Simulation summary

| compound | symmetry | system | experiment | functional | result |
|---|---|---|---|---|---|
| MoSi2C3 | P3m1 | +0.5% biaxial strain in the (0001) plane | - | DFT-PBEsol | εzz (z normal to the (0001) plane) -0.229 % |
| SnGe2Si3N8 | C2 | -0.8% biaxial strain in the (001) plane | - | DFT-r2SCAN | maximum distance from Sn to its first-shell neighbors 1.984 Å; εzz (z normal to the (001) plane) 0.510 % |
| Ru2LaSi2 | I4/mmm | - | - | DFT-r2SCAN | density of states N(E) averaged over approximately EF ± 0.2 eV 0.413 states/eV per atom |
| Cd2EuPSb | P3m1 | - | - | DFT-PBEsol | mean atomic volume 25.1 Å3/atom |
| WMoN2 | P3m1 | -1.5% biaxial strain in the (0001) plane | - | DFT-r2SCAN | calculated bandgap energy 0.00 eV |
| Zn3Ca2Se2Te3 | R3m | - | - | DFT-r2SCAN | electron band mass 0.19 m0 |
| Sc3PbC | Pm-3m | +1.5% biaxial strain in the (001) plane, other dimensions held | - | DFT-PBE | mean NN distance 2.488 Å; smallest first-neighbour distance of scandium 2.280 Å; maximum distance from Sc to its first-shell neighbors 2.314 Å |
| NiPtRu2Si4 | Pm | - | - | SevenNet-0 (machine-learned potential) | formation enthalpy -0.63 eV/atom |
| delta-GaSe | - | - | GaSe (phase not stated): formation enthalpy = -158.99 kJ/mol (298 K) | MACE-MPA-0+D3(BJ) (machine-learned potential) | formation enthalpy -0.60 eV/atom |
| InScN2 | R-3m | at 2 GPa | - | DFT-PBE | calculated direct band gap 2.411 eV |
| chalcopyrite CdGeAs2 | I-42d | - | - | optB88-vdW | mean atomic volume 26.8 Å3/atom |
| ScCuF4 | R-3m | - | - | DFT-PBE | formation enthalpy -2.77 eV/atom |
| Mn3FeLi2O8 | R3m | - | - | vdW-DF-cx | largest single-site spin moment (m_max) 3.606 μ_B |
| ScNaCs2I6 | Fm-3m | - | - | PET-OMAD-S (machine-learned potential) | mean atomic volume 41.6 Å3/atom |
| Ga2SeS | R3m | at 1.5 GPa | - | PBE+D3(BJ) | lattice parameter a 3.665 Å; cell parameter along the c axis 22.80 Å; ρ 4.705 g cm⁻³; mean NN distance 2.405 Å; smallest first-neighbour distance of gallium 2.369 Å; maximum distance from Ga to its first-shell neighbors 2.445 Å |
| Mg2SSe | Cm | - | - | DFT (LDA) | mean atomic volume 24.1 Å3/atom |